First-principles data

At the PBEsol level, Cd2 Cs1 Pb1 Rb1 Se4 (No. 8) shows an energy relative to the composition-weighted average of Rb₂PbCd₂Se₄ and Cs₂PbCd₂Se₄ in their C2/m forms of 1.556 meV per atom.